DFT (r2SCAN) gives an O atom (bonded to 1 Ga and 3 Zn; 3.34 Å from the defect) at interstitial H (charge -1; as H on metal; nearest metals Zn at 1.7 Å, Zn at 1.8 Å, Zn at 2.9 Å, Zn at 3.0 Å and Ga at 3.1 Å) in amorphous gallium zinc oxide with an atomic Ga:Zn ratio of 1:5 (remark: not checked against measurements; a learned potential made the glass; usually not the lowest form at this charge; without the cell's charged background, about 0.2 eV higher per unit of positive charge; with the core hole its sign may differ) an initial-state O 1s core-level shift (CLS) from the mean O binding energy in the defect-free film of 0.59 eV and an initial-state ΔBE(O 1s) vs. the same atom without the defect of 0.15 eV.
DFT (r2SCAN) gives an O atom (neighbours Ga at 1.85 Å (which has 4 O), Zn at 1.93 Å (4 O), Zn at 2.03 Å (4 O)) in non-crystalline In–Ga–Zn oxide with [In]:[Ga]:[Zn] = 1:3:6 (pristine structure from quench run 8) (remark: not checked against measurements; a learned potential made the glass) an initial-state O 1s core-level shift (CLS) from the mean O binding energy in the defect-free film of -0.17 eV.
DFT (r2SCAN) predicts that an O atom (bonded to 2 In and 1 Ga; to 3 In and 1 Ga without the defect; 3.48 Å from the defect) at an O vacancy holding one H (charge -1; as H on metal; the missing O was bonded to 4 In; nearest metals In at 1.8 Å, In at 2.1 Å, In at 2.5 Å, In at 2.5 Å and Ga at 3.4 Å) in non-crystalline In–Ga–Zn oxide with [In]:[Ga]:[Zn] = 4:1:1 (remark: not checked against measurements; a learned potential made the glass; it may ionize in a larger cell; metals trap two of the electrons, and in HSE06 such forms are almost never as stable as charge +1; without the cell's charged background, about 0.2 eV higher per unit of positive charge; with the core hole its sign may differ) has an initial-state O 1s core-level shift (CLS) from the mean O binding energy in the defect-free film of 0.21 eV and an initial-state ΔBE(O 1s) vs. the same atom without the defect of -0.29 eV.
DFT (r2SCAN) gives an O atom (neighbours Ga at 1.86 Å (which has 4 O), In at 2.11 Å (5 O), In at 2.11 Å (5 O); 2.7 Å from the defect) at an O vacancy holding two H (charge 0; as two H on metals; the missing O was bonded to 2 In, 1 Ga and 1 Zn; nearest metals In at 2.0 Å, Ga at 2.3 Å, Zn at 2.6 Å, In at 2.6 Å and Zn at 3.5 Å) in low-density amorphous InGaZnO$_4$ (4.75 g/cm³) (remark: not checked against measurements; a learned potential made the glass; includes a lasting rearrangement of the glass; with the core hole its sign may differ) an initial-state O 1s core-level shift (CLS) from the mean O binding energy in the defect-free film of 0.13 eV and an initial-state ΔBE(O 1s) vs. the same atom without the defect of -0.46 eV.
DFT (r2SCAN) predicts that an O atom (bonded to 1 In and 2 Ga; 2.94 Å from the defect) at interstitial H (charge +1; as a hydroxyl; nearest metals Ga at 2.3 Å, Ga at 2.5 Å, In at 2.8 Å, Ga at 2.8 Å and In at 3.3 Å) in amorphous In-Ga oxide (In:Ga = 1:5) (remark: not checked against measurements; a learned potential made the glass; includes a lasting rearrangement of the glass; without the cell's charged background, about 0.2 eV higher per unit of positive charge; with the core hole its sign may differ) has an initial-state O 1s core-level shift (CLS) from the mean O binding energy in the defect-free film of -0.06 eV and an initial-state ΔBE(O 1s) vs. the same atom without the defect of 0.00 eV.
DFT (r2SCAN) predicts that an O atom (bonded to 1 In and 3 Zn; to 2 In and 2 Zn without the defect; 2.72 Å from the defect) at interstitial H (charge -1; as H on metal; nearest metals In at 1.8 Å, In at 1.9 Å, Zn at 2.8 Å, Ga at 2.9 Å and Zn at 3.2 Å) in non-crystalline In–Ga–Zn oxide with [In]:[Ga]:[Zn] = 5:1:3 (remark: not checked against measurements; a learned potential made the glass; usually not the lowest form at this charge; without the cell's charged background, about 0.2 eV higher per unit of positive charge; with the core hole its sign may differ) has an initial-state O 1s core-level shift (CLS) from the mean O binding energy in the defect-free film of -0.14 eV and an initial-state ΔBE(O 1s) vs. the same atom without the defect of 0.17 eV.
DFT (r2SCAN) gives an O atom (bonded to 2 In and 1 Zn; 3.24 Å from the defect) at an O vacancy holding one H (charge -1; as H on metal; the missing O was bonded to 4 In; nearest metals In at 2.0 Å, In at 2.0 Å, In at 2.5 Å, In at 2.5 Å and Zn at 3.4 Å) in non-crystalline In–Ga–Zn oxide with [In]:[Ga]:[Zn] = 10:1:1 (remark: not checked against measurements; a learned potential made the glass; it may ionize in a larger cell; metals trap two of the electrons, and in HSE06 such forms are almost never as stable as charge +1; without the cell's charged background, about 0.2 eV higher per unit of positive charge; with the core hole its sign may differ) an initial-state O 1s core-level shift (CLS) from the mean O binding energy in the defect-free film of -0.46 eV and an initial-state ΔBE(O 1s) vs. the same atom without the defect of 0.01 eV.
DFT (r2SCAN) predicts that an O atom (bonded to 3 In; 3.95 Å from the defect) at an O vacancy (charge 0; the missing O was bonded to 2 In and 1 Ga; nearest metals Ga at 1.6 Å, In at 2.0 Å, In at 2.6 Å, In at 3.1 Å and In at 3.4 Å) in amorphous In-Ga oxide (In:Ga = 2:1) (remark: not checked against measurements; a learned potential made the glass; with the core hole its sign may differ) has an initial-state O 1s core-level shift (CLS) from the mean O binding energy in the defect-free film of -0.55 eV and an initial-state ΔBE(O 1s) vs. the same atom without the defect of 0.15 eV.
DFT (r2SCAN) gives an O atom (bonded to 1 Ga and 2 Zn; 3.24 Å from the defect) at an O vacancy holding one H (charge -1; as H on metal; the missing O was bonded to 1 Ga and 2 Zn; nearest metals Zn at 1.3 Å, Zn at 2.0 Å, Ga at 2.7 Å, Ga at 3.2 Å and Ga at 3.4 Å) in amorphous Ga-Zn oxide (Ga:Zn = 1:2) (remark: not checked against measurements; a learned potential made the glass; metals trap two of the electrons, and in HSE06 such forms are almost never as stable as charge +1; without the cell's charged background, about 0.2 eV higher per unit of positive charge; with the core hole its sign may differ) an initial-state O 1s core-level shift (CLS) from the mean O binding energy in the defect-free film of 0.06 eV and an initial-state ΔBE(O 1s) vs. the same atom without the defect of -0.04 eV.
DFT (r2SCAN) predicts that an O atom (bonded to 2 In and 2 Zn; 3.47 Å from the defect) at an O vacancy (charge 0; the missing O was bonded to 2 In and 2 Zn; nearest metals Zn at 1.8 Å, In at 1.9 Å, Zn at 2.1 Å, In at 2.4 Å and Ga at 3.4 Å) in amorphous In-Ga-Zn oxide (In:Ga:Zn = 4:2:3) (remark: not checked against measurements; a learned potential made the glass; with the core hole its sign may differ) has an initial-state O 1s core-level shift (CLS) from the mean O binding energy in the defect-free film of -0.35 eV and an initial-state ΔBE(O 1s) vs. the same atom without the defect of 0.18 eV.
DFT (r2SCAN) gives an O atom (bonded to 4 Zn; 2.96 Å from the defect) at interstitial H (charge +1; as a hydroxyl; nearest metals Zn at 2.3 Å, Zn at 2.5 Å, In at 2.8 Å, In at 2.8 Å and In at 3.0 Å) in amorphous In-Zn oxide (In:Zn = 1:3) (remark: not checked against measurements; a learned potential made the glass; includes a lasting rearrangement of the glass; without the cell's charged background, about 0.2 eV higher per unit of positive charge; with the core hole its sign may differ) an initial-state O 1s core-level shift (CLS) from the mean O binding energy in the defect-free film of -0.18 eV and an initial-state ΔBE(O 1s) vs. the same atom without the defect of -0.06 eV.
DFT (r2SCAN) gives an O atom (neighbours Zn at 2.00 Å (which has 4 O), In at 2.12 Å (5 O), In at 2.17 Å (5 O), In at 2.42 Å (6 O); 2.68 Å from the defect) at an O vacancy (charge +2; the missing O was bonded to 2 In and 2 Zn; nearest metals Zn at 2.2 Å, Zn at 2.7 Å, In at 2.8 Å, In at 3.0 Å and Zn at 3.1 Å) in amorphous indium zinc oxide with an atomic In:Zn ratio of 1:2 (remark: not checked against measurements; a learned potential made the glass; without the cell's charged background, about 0.2 eV higher per unit of positive charge; with the core hole its sign may differ) an initial-state O 1s core-level shift (CLS) from the mean O binding energy in the defect-free film of 0.08 eV and an initial-state ΔBE(O 1s) vs. the same atom without the defect of 0.56 eV.
DFT (r2SCAN) gives an O atom (bonded to 2 In and 2 Zn; 3.33 Å from the defect) at interstitial H (charge +1; as a hydroxyl; nearest metals Zn at 2.4 Å, Zn at 2.6 Å, Zn at 2.6 Å, Zn at 2.8 Å and Zn at 2.9 Å) in amorphous indium zinc oxide with an atomic In:Zn ratio of 1:5 (remark: not checked against measurements; a learned potential made the glass; includes a lasting rearrangement of the glass; without the cell's charged background, about 0.2 eV higher per unit of positive charge; with the core hole its sign may differ) an initial-state O 1s core-level shift (CLS) from the mean O binding energy in the defect-free film of 0.76 eV and an initial-state ΔBE(O 1s) vs. the same atom without the defect of -0.24 eV.
DFT (r2SCAN) predicts that an O atom (bonded to 3 In; 3.58 Å from the defect) at an O vacancy (charge +2; the missing O was bonded to 2 In and 2 Ga; nearest metals Ga at 2.3 Å, In at 2.4 Å, Ga at 2.4 Å, In at 2.4 Å and Ga at 3.3 Å) in amorphous indium gallium oxide with an atomic In:Ga ratio of 1:2 (remark: not checked against measurements; a learned potential made the glass; without the cell's charged background, about 0.2 eV higher per unit of positive charge; with the core hole its sign may differ) has an initial-state O 1s core-level shift (CLS) from the mean O binding energy in the defect-free film of -0.08 eV and an initial-state ΔBE(O 1s) vs. the same atom without the defect of 0.03 eV.
DFT (r2SCAN) predicts that an O atom (bonded to 3 Ga; 2.68 Å from the defect) at an O vacancy (charge +2; the missing O was bonded to 3 Ga; nearest metals Ga at 2.1 Å, Ga at 2.2 Å, Ga at 3.0 Å, Ga at 3.1 Å and Ga at 3.3 Å) in a-Ga$_2$O$_3$ (remark: not checked against measurements; a learned potential made the glass; without the cell's charged background, about 0.2 eV higher per unit of positive charge; with the core hole its sign may differ) has an initial-state O 1s core-level shift (CLS) from the mean O binding energy in the defect-free film of 0.85 eV and an initial-state ΔBE(O 1s) vs. the same atom without the defect of 0.61 eV.
DFT (r2SCAN) gives an O atom (bonded to 3 In and 1 Zn; 3.03 Å from the defect) at an O vacancy holding two H (charge 0; as two H on metals; the missing O was bonded to 3 In and 1 Zn; nearest metals In at 2.1 Å, In at 2.1 Å, Zn at 2.3 Å, In at 2.5 Å and Zn at 2.9 Å) in non-crystalline In–Ga–Zn oxide with [In]:[Ga]:[Zn] = 3:1:1 (remark: not checked against measurements; a learned potential made the glass; with the core hole its sign may differ) an initial-state O 1s core-level shift (CLS) from the mean O binding energy in the defect-free film of -0.09 eV and an initial-state ΔBE(O 1s) vs. the same atom without the defect of 0.05 eV.